| Formula | Symmetry | Functional | Result |
|---|---|---|---|
| MgY2Zn4 | C2/m, monoclinic | GAM | ΔHf -0.2 eV atom⁻¹ |
| ScGaO3 | P63cm | r2SCAN meta-GGA | harmonic average of the effective mass of holes over crystal directions 2.167 m_e |